Calculated properties

crystal; symmetry; case; theory; remark; result
AgCu5; Amm2; -; AM05; doubtful: it includes the strain energy of another functional's geometry; ΔEf 0.1 eV per atom
Zr6B2CS3; C2/m; (100) surface, 22.5 Å thick; HSE06; -; average DOS within approximately ±0.2 eV of the Fermi level 0.254 states/eV per atom
CrWOs6; P-3m1; -; MACE-MPA-0 (machine-learned potential); -; ΔEf 0.0 eV per atom
Pb5SSe2Te2; Immm; neutral Se monovacancy, 30-atom cell, μi = μi(pure element); rev-vdW-DF2; doubtful: it includes the strain energy of another functional's geometry; formation energy 2.4 eV
Bi2Se3O10; C2/c; Ge on the Se site (4-fold site), on 1 of 6 sublattice sites; DD-r2SCANH; -; "calculated widest band gap in the vicinity of the Fermi level 3.402 eV; calculated energy gap between occupied and unoccupied states 2.065 eV; total spin moment per cell 2 Bohr magnetons; largest local spin magnetic moment μ_spin 0.358 Bohr magnetons"
B2 NiMn; Pm-3m; Pb on the Mn site, on 1 of 16 sublattice sites; vdW-DF-cx; -; "average DOS within approximately ±0.4 eV of the Fermi level 0.770 states/eV per atom; degree of spin polarisation around EF -40.20 %; total spin moment per cell 65.29 Bohr magnetons; largest local spin magnetic moment μ_spin 3.639 Bohr magnetons"
RhCu5; P4/mmm; -; HSE06; -; calculated energy band gap 0.0 eV
ZrW2MoN2; P4mm; -; HSE06; -; calculated energy band gap 0.0 eV
Nb2Co; I4/mcm; (101) surface, 3.8 Å film; r2SCAN+rVV10; -; work function φ 4.1 eV
Ba2SrAg; Pnma; (100) surface, 12.7 Å thick; r2SCAN+SOC; doubtful: it includes the strain energy of another functional's geometry; γ_surf 0.5 J m⁻²
BaMg2Au; R3m; (11-20) surface, 4.8 Å thick; PBEsol; -; average DOS within approximately ±0.2 eV of the Fermi level 0.685 states/eV per atom
thallium gallium diselenide; I4/mcm; (100) surface, 15.9 Å thick; r2SCAN; -; ionization energy 6.0 eV
Ni3CuSn3; Cm; (010) surface, 8.1 Å thick; r2SCAN; -; γ_surf 1.1 J m⁻²
Sc2AsSb; P4/mmm; (110) surface, 11.2 Å film; r2SCAN; -; average DOS within approximately ±0.2 eV of the Fermi level 0.055 states/eV per atom
BaRh2B2; I4/mmm; neutral Ba monovacancy, 25-atom simulation cell; HSE06; -; average DOS within approximately ±0.4 eV of the Fermi level 0.236 states/eV per atom
aluminum; I4/mmm; -; HSE06; doubtful; average DOS within approximately ±0.4 eV of the Fermi level 0.330 states/eV per atom